* ZrNbC2 (zirconium niobium carbide) in R-3m, #166, neutral Vac_Nb, relative to the pure elements, supercell of 28 atoms: GGA-PBEsol formation energy 7.04 eV
* TaWMo3P5 in P3m1, neutral Mo vacancy (site 1 of 3), 30-atom cell, from the pure elements: GGA-PBE (remark: doubtful: it includes the strain energy of another functional's geometry) formation energy 1.88 eV
* PtAu intermetallic in P4/mmm, #123, neutral Vac_Au, in the platinum-rich limit, using a cell of 32 atoms: GGA-PBE (remark: doubtful: it includes the strain energy of another functional's geometry) formation energy 0.72 eV
* ZrTiN2 (zirconium titanium nitride) in R-3m, #166, neutral Vac_N, relative to the pure elements, supercell of 28 atoms: LDA (remark: doubtful: it includes the strain energy of another functional's geometry) formation energy 3.98 eV